Calculated properties

CeRhSi2 [Cmcm] / DFT-r2SCAN / largest spin moment within a sphere 0.75 μB
trigonal CrTiAsO6 [P-31c] / r2SCAN+U / largest spin moment within a sphere 2.49 μB / best other order less best altermagnet -2.1 meV per magnetic atom
CuNiS2 [P-4m2] / DFT-r2SCAN / largest spin moment within a sphere 0.95 μB
cubic FeNiAl2 [Fm-3m] / DFT-r2SCAN / largest spin moment within a sphere 1.50 μB
triclinic RbTl2UI8 [P-1] / r2SCAN+U / largest spin moment within a sphere 1.61 μB
tetragonal PuNi2Si2 [I4/mmm] / DFT-r2SCAN / largest spin moment within a sphere 4.80 μB
MnFeTe2 [P-4m2] / r2SCAN+rVV10 / largest spin moment within a sphere 3.98 μB
SrAgZnF6 [C2/c] / DFT-r2SCAN / largest spin moment within a sphere 0.59 μB
monoclinic MnNi4Sb [C2/m] / DFT-r2SCAN / largest spin moment within a sphere 3.55 μB
RbMnP3O9 [Pnma] / r2SCAN+U / largest spin moment within a sphere 4.26 μB / mean spin splitting in the top 1 eV of filled states 0.000 eV / mean spin splitting in the bottom 1 eV of empty states 0.005 eV / best other order less best altermagnet 0.0 meV per magnetic atom
tetragonal BaLa4Cu4FeO13 [P4/m] / r2SCAN+U / largest spin moment within a sphere 3.84 μB
hexagonal Mn2Ru [P63/mmc] / DFT-r2SCAN / largest spin moment within a sphere 2.92 μB / best other order less best altermagnet -298 meV per magnetic atom
monoclinic Rb2ZnPd3F12 [C2/m] / DFT-r2SCAN / largest spin moment within a sphere 0.96 μB
monoclinic Ni2RhPt6 [C2/m] / DFT-r2SCAN / largest spin moment within a sphere 1.23 μB
Tl3CdMn2F9 [P-3m1] / r2SCAN+U / largest spin moment within a sphere 4.24 μB
monoclinic CoRh2Ir [Cm] / DFT-r2SCAN / largest spin moment within a sphere 2.10 μB
FeNi2CuN [P4/mmm] / DFT-r2SCAN / largest spin moment within a sphere 2.50 μB
tetragonal MnInTaO6 [P42nm] / r2SCAN+U / largest spin moment within a sphere 2.63 μB / best other order less best altermagnet -9.1 meV per magnetic atom
GaCrTeO6 [P42nm] / r2SCAN+U / largest spin moment within a sphere 2.43 μB / best other order less best altermagnet -1.4 meV per magnetic atom
triclinic CaCo3Si4O12 [P1] / r2SCAN+U / largest spin moment within a sphere 2.63 μB
tetragonal FeNi3Zn2 [P4/mmm] / DFT-r2SCAN / largest spin moment within a sphere 3.09 μB
TlAgCu2F8 [I422] / r2SCAN+U / largest spin moment within a sphere 0.78 μB / best other order less best altermagnet -1.1 meV per magnetic atom
orthorhombic Ti5VGa6 [Immm] / DFT-r2SCAN / largest spin moment within a sphere 1.05 μB
Cs3PaU2Se6 [C2/m] / r2SCAN+rVV10 / largest spin moment within a sphere 2.66 μB
cubic NaOsF6 [Fm-3m] / DFT-r2SCAN / largest spin moment within a sphere 1.41 μB
orthorhombic KMnPO4·H2O [Pmn21] / r2SCAN+U / largest spin moment within a sphere 4.21 μB / mean spin splitting in the top 1 eV of filled states 0.003 eV / mean spin splitting in the bottom 1 eV of empty states 0.003 eV / best other order less best altermagnet 0.0 meV per magnetic atom
orthorhombic FeRh4Zn3 [Pmmm] / DFT-r2SCAN / largest spin moment within a sphere 3.44 μB
monoclinic MnAs2O7 [P21] / r2SCAN+U / largest spin moment within a sphere 2.60 μB / best other order less best altermagnet -2.7 meV per magnetic atom
Heusler Ru2MnGa [Fm-3m] / DFT-r2SCAN / largest spin moment within a sphere 3.02 μB
tetragonal RbPuSe4 [P4/nbm] / r2SCAN+rVV10 / largest spin moment within a sphere 4.82 μB
Ta3CrB8 [P6/mmm] / DFT-r2SCAN / largest spin moment within a sphere 2.42 μB
K2NiF4-type K2FeF4 / r2SCAN+U / largest spin moment within a sphere 3.44 μB